First-principles data

Al3NO3 (R-3m) was studied in LDA (remark: doubtful: it includes the strain energy of another functional's geometry), where its formation energy from the elements equals -3.00 eV atom⁻¹.

Mo2SSe3 (P-3m1) was studied in SOGGA11 (remark: doubtful: it includes the strain energy of another functional's geometry), where its formation energy from the elements equals -0.43 eV atom⁻¹.

MgNi2B2 (I4/mmm) was studied in MACE-MPA-0 (machine-learned potential), where its formation energy from the elements equals -0.27 eV atom⁻¹.

Si4GeSn3 (Cm) was studied in HSE06, where its formation energy from the elements equals 0.15 eV atom⁻¹.

La2Al2SeS3 (Pm) was studied in r²SCAN, where its formation energy from the elements equals -1.63 eV atom⁻¹.

Within r²SCAN, Ti3Mo3PtAl (R3) is found to have a formation energy from the elements of -0.43 eV atom⁻¹.

Within HSE06, SnZn3Se2Te2 (R3m) (remark: doubtful: it includes the strain energy of another functional's geometry) is found to have a formation energy from the elements of -0.42 eV atom⁻¹.

Mg2AsCl (P4/mmm) was studied in WC, where its formation energy from the elements equals -0.96 eV atom⁻¹.

A15 Ta3Si (Pm-3n) was studied in HSE06, where its formation energy from the elements equals -0.33 eV atom⁻¹. In experiments on Ta3Si (P42/n), the formation enthalpy is -154 kJ/mol (298 K).

ZnCd2HgSe4 (Pmm2) was studied in PBEsol, where its formation energy from the elements equals -0.49 eV atom⁻¹.

ordered Ba0.75Sr0.25 (Pmm2) was studied in mBEEF, where its formation energy from the elements equals 0.02 eV atom⁻¹.

Hg6Se4TeS (Cm) was studied in r²SCAN, where its formation energy from the elements equals -0.23 eV atom⁻¹.

Within PET-OMat-S (machine-learned potential), PbHgSeTe (P3m1) is found to have a formation energy from the elements of -0.23 eV atom⁻¹.

ordered CdS0.2Te0.8 (Imm2) was studied in HSE06, where its formation energy from the elements equals -0.62 eV atom⁻¹.

Within r²SCAN, Cs2TeBr4I2 (I4/mmm) is found to have a formation energy from the elements of -1.28 eV atom⁻¹.

Within r2SCAN+rVV10, In3Al2P4N (R3m) is found to have a formation energy from the elements of -0.36 eV atom⁻¹.

Sc5Ga3N8 (Immm) was studied in r²SCAN, where its formation energy from the elements equals -1.37 eV atom⁻¹.

Within SOGGA, CaPtSi2 (P63/mmc) is found to have a formation energy from the elements of -0.80 eV atom⁻¹.

In4Al3Sb4As3 (R3m) was studied in HSE06 (remark: doubtful: it includes the strain energy of another functional's geometry), where its formation energy from the elements equals -0.29 eV atom⁻¹.

Within r2SCAN+D4, NaCd2InSe4 (I-42m) is found to have a formation energy from the elements of -0.86 eV atom⁻¹.

Within r2SCAN+D3(BJ), HfZr2S3Se3 (P3m1) is found to have a formation energy from the elements of -1.73 eV atom⁻¹.

ZrSiSb2 (Amm2) was studied in HSE06 (remark: doubtful: it includes the strain energy of another functional's geometry), where its formation energy from the elements equals -0.46 eV atom⁻¹.

Sc6AlSn (P4/mmm) was studied in HSE06 (remark: doubtful: it includes the strain energy of another functional's geometry), where its formation energy from the elements equals -0.34 eV atom⁻¹.

Ge4As3PSe4 (P1) was studied in r2SCAN+D3(BJ), where its formation energy from the elements equals -0.13 eV atom⁻¹.

Within optB88-vdW, AgAuSn8 (C222) (remark: doubtful: it includes the strain energy of another functional's geometry) is found to have a formation energy from the elements of 0.01 eV atom⁻¹.

Pb4MgS3Se2 (I4mm) was studied in PET-MAD-S 1.6 (machine-learned potential), where its formation energy from the elements equals -0.83 eV atom⁻¹.

Within LDA, MgHg2Zn2O5 (R3m) (remark: doubtful: it includes the strain energy of another functional's geometry) is found to have a formation energy from the elements of -1.30 eV atom⁻¹.

Within r²SCAN, TiWCu (P4/nmm) is found to have a formation energy from the elements of -0.13 eV atom⁻¹.

Within r2SCAN+rVV10, RhVO4 (I41md) is found to have a formation energy from the elements of -1.88 eV atom⁻¹.

Sr2CaAl3 (P4/mmm) was studied in HSE06 (remark: doubtful: it includes the strain energy of another functional's geometry), where its formation energy from the elements equals -0.11 eV atom⁻¹.

Hf2NiSn3 (R-3m) was studied in HSE06, where its formation energy from the elements equals -0.13 eV atom⁻¹.

Within r2SCAN+D3(BJ), Ca3STe2 (P-3m1) (remark: doubtful: it includes the strain energy of another functional's geometry) is found to have a formation energy from the elements of -2.10 eV atom⁻¹.